Simulation summary

1. Sc5AlN6 [C2/m], manganese substitutional on scandium (Mn_Sc) (site 1 of 3), 1 in 15: LDA lattice parameter along the a axis 10.20 Å, unit-cell parameter b 3.076 Å, lattice parameter c 8.712 Å, mean distance between the dopant and its 6 nearest neighbours 2.097 Å, change in average atomic volume -1.937 %
2. WMoSi4 [Cmmm]: r²SCAN lattice parameter along the a axis 4.537 Å, unit-cell parameter b 7.813 Å, lattice parameter c 4.539 Å